DFT results

Ga7BN8 in Cm | r²SCAN | highest polar longitudinal frequency: 836 cm-1
BaAgSF in P4/nmm | r²SCAN | highest polar longitudinal frequency: 353 cm-1
KSeO2F (potassium fluoroselenite) in P2_1/m | r²SCAN | highest polar longitudinal frequency: 926 cm-1
breathing pyrochlore CuInCr4Se8 | r2SCAN+U and HSE06 | highest polar longitudinal frequency: 288 cm-1
BaAl4S7 in Pmn21 | r²SCAN | highest polar longitudinal frequency: 554 cm-1
YPS4 (yttrium thiophosphate) in I4_1/acd | r²SCAN | highest polar longitudinal frequency: 602 cm-1
Ba2Ni(BO3)2 in C2/m | r2SCAN+U and HSE06 | highest polar longitudinal frequency: 1329 cm-1
cerium hafnium oxide CeHf7O16 in P1 | r²SCAN | highest polar longitudinal frequency: 768 cm-1
thulium magnesium selenide Tm2MgSe4 in Fd-3m | r2SCAN and r2SCAN+rVV10 | highest polar longitudinal frequency: 293 cm-1
chalcopyrite BeSnAs2 | r²SCAN | highest polar longitudinal frequency: 526 cm-1
calcium cobalt fluoride Ca2CoF6 in P2_1/c | r2SCAN+U and HSE06 | highest polar longitudinal frequency: 513 cm-1
KNdTe2 in R-3m | r2SCAN and r2SCAN+rVV10 | highest polar longitudinal frequency: 168 cm-1
lanthanum copper manganese selenide LaCuMnSe3 in P2_1/m | r2SCAN and HSE06 | highest polar longitudinal frequency: 213 cm-1
BaCa2(CO3)2F2 in Cmcm | r²SCAN | highest polar longitudinal frequency: 1567 cm-1
Sn2O3 in R-3 | r2SCAN and r2SCAN+rVV10 | highest polar longitudinal frequency: 659 cm-1
ZnSbAsO6 in P-31c | r²SCAN | highest polar longitudinal frequency: 739 cm-1
Mg2ZnP2 in P3m1 | r²SCAN | highest polar longitudinal frequency: 408 cm-1
strontium copper oxide Sr2Cu3O5 in Cmmm | PBEsol+U | highest polar longitudinal frequency: 628 cm-1
MgWO4 (magnesium tungstate) in Pbcn | r²SCAN | highest polar longitudinal frequency: 894 cm-1
beta-zirconium nitride iodide | r2SCAN and r2SCAN+rVV10 | highest polar longitudinal frequency: 666 cm-1
BaLuFe4O7 in P21 | r2SCAN+U and HSE06 | highest polar longitudinal frequency: 650 cm-1
yttrium manganese fluoride Y2MnF8 in C2/m | r2SCAN+U and HSE06 | highest polar longitudinal frequency: 530 cm-1
ThSnI6 in P-31c | r2SCAN and r2SCAN+rVV10 | highest polar longitudinal frequency: 161 cm-1
calcium platinum oxide CaPt3O6 in Cmmm | r²SCAN | highest polar longitudinal frequency: 685 cm-1